Simulation summary

MoO₂F adsorbed on the Mo(110) surface precovered with 10.7 × 10^14 O atoms/cm², in-plane cell area 1.12 nm² | rev-vdW-DF2 (remark: the layer rearranges into a higher form than its reference, and a lower one may exist; the layer has a lower arrangement that the search missed) | Bader net charge Q_ads -1.15 e | adsorption-induced work function shift Δφ 0.23 eV | largest harmonic frequency of the adsorbed species 681 1/cm
NH₂(ads) on CoSi(100) with Co/Si termination | rev-vdW-DF2 | Bader net charge Q_ads -0.65 e | adsorption-induced work function change at a coverage of one adsorbate per 1.17 nm² -0.43 eV | largest harmonic frequency of the adsorbed species 3445 1/cm
O(ads) on Ru(0001) predosed with O to 5.0 atoms per nm², in-plane cell area 1.59 nm² | rev-vdW-DF2 | Bader net charge Q_ads -0.79 e | adsorption-induced work function shift Δφ 0.09 eV | largest harmonic frequency of the adsorbed species 507 1/cm
atomic H adsorbed on fluorinated monoclinic ZrO2(-111), with 18.0 F per nm², coverage 0.75 per nm² | r2SCAN+rVV10 (remark: the surface is metastable, as it has a lower form; a bond of the surface opens) | sum of the net atomic Bader charges over the adsorbate 0.76 e | adsorption-induced vacuum level shift -0.20 eV | adsorbate spin magnetic moment from Hirshfeld partitioning (absolute value) 0.00 μB
NMe3 adsorbed on bare Cu(111), coverage 1.14 per nm², intact | r2SCAN+rVV10 | sum of the net atomic Bader charges over the adsorbate 0.04 e | ΔWF on adsorption -1.21 eV
atomic Cl adsorbed on α-quartz SiO2(0001) with 9.7 F per nm², adsorbate loading of 0.70 per nm² | r2SCAN+rVV10 | sum of the net atomic Bader charges over the adsorbate 0.01 e | adsorption-induced vacuum level shift -0.02 eV | adsorbate spin magnetic moment from Hirshfeld partitioning (absolute value) 0.97 μB
HCO(ads) on CoSi₂(110) with Co/Si termination | rev-vdW-DF2 | Bader net charge Q_ads -1.22 e | adsorption-induced work function change at a coverage of one adsorbate per 1.21 nm² -0.13 eV | largest harmonic frequency of the adsorbed species 3008 1/cm
CHCHC surface species on a NiSi₂(111) slab with silicon termination | rev-vdW-DF2 | Bader net charge Q_ads -2.06 e | adsorption-induced work function change at a coverage of one adsorbate per 1.15 nm² -0.18 eV | largest harmonic frequency of the adsorbed species 3057 1/cm
NH₂ adsorbed on F-terminated Si(100)-(2×1) with one F per dimer atom, adsorbed as the whole molecule, 0.85 per square nanometre | r2SCAN+rVV10 (remark: at best metastable, as a reacted form is lower in r2SCAN+rVV10; a bond of the surface opens; some Bader basins are ill defined) | sum of the net atomic Bader charges over the adsorbate -0.71 e
SiF₄ adsorbed on Cl-terminated Ge(100)-(2×1) with one Cl per dimer atom, adsorbed as the whole molecule, 0.78 per square nanometre | r2SCAN+rVV10 | sum of the net atomic Bader charges over the adsorbate -0.04 e | adsorption-induced vacuum level shift -0.01 eV
Mo((CH3)3CN)2(N(CH3)2)2(NH2) adsorbed on Mo/N-terminated β-Mo2N(001) | rev-vdW-DF2 | Bader net charge Q_ads -1.47 e | adsorption-induced work function change at a coverage of one adsorbate per 1.62 nm² -0.84 eV | largest harmonic frequency of the adsorbed species 3435 1/cm
atomic N adsorbed on Ru/Si-terminated CsCl-type RuSi(110) | rev-vdW-DF2 | Bader net charge Q_ads -1.38 e | adsorption-induced work function change at a coverage of one adsorbate per 0.97 nm² 0.07 eV | largest harmonic frequency of the adsorbed species 669 1/cm
atomic O adsorbed on hydroxylated rutile SnO2(110), with 4.7 terminal OH and 4.7 bridging OH per nm², coverage 0.78 per nm² | r2SCAN+rVV10 (remark: at best metastable, as a reacted form is lower in r2SCAN+rVV10; a bond of the surface opens) | sum of the net atomic Bader charges over the adsorbate -0.62 e | adsorption-induced vacuum level shift 0.04 eV | adsorbate spin magnetic moment from Hirshfeld partitioning (absolute value) 0.00 μB
EtOH adsorbed on W(110), with half a layer of O in threefold hollows (2×1), adsorbed as the whole molecule, 0.88 per square nanometre | r2SCAN+rVV10 | sum of the net atomic Bader charges over the adsorbate 0.06 e | ΔWF on adsorption -1.09 eV
Zr(NEtMe)4 adsorbed on 4H-SiC(0001), with one OH on each top Si atom, coverage 0.56 per nm², intact | r2SCAN+rVV10 (remark: an idealized termination) | sum of the net atomic Bader charges over the adsorbate 0.04 e | adsorption-induced vacuum level shift -0.07 eV
AlMe2Cl adsorbed on bare wurtzite ZnO(10-10), coverage 0.75 per nm², intact | r2SCAN+rVV10 (remark: at best metastable, as a reacted form is lower in r2SCAN+rVV10) | sum of the net atomic Bader charges over the adsorbate 0.13 e | adsorption-induced vacuum level shift 0.24 eV